DFT results

We ran r2SCAN+rVV10 on orthorhombic MnRb2SiS4 (Fddd) and found that its average volume per atom is 27.5 Å³ per atom.

When tetragonal Ni6VGe (P4/mmm) is calculated with r²SCAN, the average volume per atom is 10.9 Å³ per atom.

When monoclinic SnSc6Te5 (C2/m) is calculated with r2SCAN+rVV10, the average volume per atom is 25.2 Å³ per atom.

When orthorhombic WO8P2 (Pnma) is calculated with r2SCAN+rVV10, the average volume per atom is 12.7 Å³ per atom.

When Ba2Sr6Ca3 (R-3m) is calculated with r²SCAN, the average volume per atom is 54.7 Å³ per atom.

When orthorhombic KN3H8 (C222_1) is calculated with r2SCAN+rVV10, the average volume per atom is 8.9 Å³ per atom.

When cubic Ga3In (Fm-3m) is calculated with r²SCAN, the average volume per atom is 20.4 Å³ per atom.

When hexagonal InMg7 (P-6m2) is calculated with r²SCAN, the average volume per atom is 22.4 Å³ per atom.